First-principles data

bare Mo(110), ordered monolayer of the alcohol C18H38O (R-OH → RO* + ½ H2, R = octadecyl), 4.09 molecules per nm², 2 per cell by BEEF-vdW on rev-vdW-DF2 geometries (remark: not checked against measurements) => per-molecule reaction energy ΔEr (from the uncoated surface and gaseous reactant, ΔEr < 0 favorable) -2.59 eV, bare-surface work function Φ0 4.80 eV
(2×1)-reconstructed Ge(100) surface with each dimer atom capped by a single H, ordered monolayer of the alkene C14H28 (Ge-H* + R-CH=CH2 → Ge-CH2CH2R*, R = dodecyl), 3.13 molecules/nm², 1 per cell by r2SCAN+rVV10 on rev-vdW-DF2 geometries (remark: not checked against measurements) => per-molecule reaction energy ΔEr (from the uncoated surface and gaseous reactant, ΔEr < 0 favorable) -2.45 eV
pristine α-Al2O3(0001), ordered monolayer of the carboxylic acid C9H18O2 (R-COOH → RCOO* + H*, R = octyl, H* on a surface anion), 5.11 molecules/nm², 1 per cell by rev-vdW-DF2 (remark: not checked against measurements) => per-molecule reaction energy ΔEr (from the uncoated surface and gaseous reactant, ΔEr < 0 favorable) -2.74 eV, areal reaction energy ΔE/A (uncoated surface and gas as reference, ΔE < 0 favorable) -14.0 eV/nm²
H/Si(111) (1 ML, on-top sites), ordered monolayer of the alkene C6H12 (Si-H* + R-CH=CH2 → Si-CH2CH2R*, R = butyl), 3.91 molecules/nm², 2 per cell by r2SCAN+rVV10 on rev-vdW-DF2 geometries (remark: not checked against measurements) => per-molecule reaction energy ΔEr (from the uncoated surface and gaseous reactant, ΔEr < 0 favorable) -1.74 eV